Calculated properties

AgMgNiY2 (Cmmm, #65) by LDA → enthalpy of formation -0.39 eV per atom